formula	space group	system	method	bulk modulus K [GPa]
Pd2AuIn3	P-3m1	-	BEEF-vdW	81
Ca₃MgAg₅La₃	Imm2	-	PET-OMAD-S (machine-learned potential)	44
Cs2CdSnI6	Fm-3m	-	BEEF-vdW	16
ordered Ta₀.₇₅Nb₀.₂₅S₂	R-3m	-	rVV10	46
W₂ZnSi₃	P4mm	-	PBEsol	207
zinc-blende Si₀.₅Ge₀.₅	-	pressure: 6 GPa	PBEsol	107
InAlPBi	P222₁	-	r2SCAN	54
Y6Pd2LiHg3	I4mm	-	MACE-MPA-0 (machine-learned potential)	63
LaAlSe₂	P2₁	-	PBEsol	54
Mo₆PtIr	Pm-3	-	PET-OMAD-S (machine-learned potential)	274
ScLaCuGa	F-43m	-	HSE06	67
Ti₃Sn	Pm-3n	-	r2SCAN	122